## orthorhombic Pt2Cu(001) [Cmcm], d_slab = 9.7 Å
rev-vdW-DF2 results
DOS within ~0.2 eV of EF: 1.105 states/eV per atom

## orthorhombic iron tetraboride(010), d_slab = 5.3 Å
LDA results
DOS within ~0.2 eV of EF: 0.426 states/eV per atom
spin polarisation near the Fermi level: -33.43 %
maximum site-projected spin moment: 0.614 μ_B

## tetragonal Hf3TaFe4(110) [P4/mmm], d_slab = 8.7 Å
PBEsol results
DOS within ~0.2 eV of EF: 0.870 states/eV per atom
spin polarisation near the Fermi level: -19.29 %
maximum site-projected spin moment: 0.425 μ_B

## tetragonal LaSc5Rh4(110) [P4/mmm], d_slab = 9.1 Å
r2SCAN+SOC results
DOS within ~0.2 eV of EF: 0.764 states/eV per atom

## orthorhombic Ta2NbW3Mo6(001) [Immm], d_slab = 13.4 Å
HSEsol results
remark: doubtful
DOS within ~0.2 eV of EF: 0.458 states/eV per atom

## LiMoOsAl [F-43m], (110) surface, 10.6 Å film
r2SCAN+SOC results
DOS within ~0.2 eV of EF: 0.572 states/eV per atom

## tetragonal Ti2Sn(001) [I4/mmm], d_slab = 4.5 Å
HSE06 results
DOS within ~0.2 eV of EF: 1.009 states/eV per atom

## tetragonal Ir3Ni(100) [I4/mmm], d_slab = 7.5 Å
optPBE-vdW results
DOS within ~0.2 eV of EF: 1.640 states/eV per atom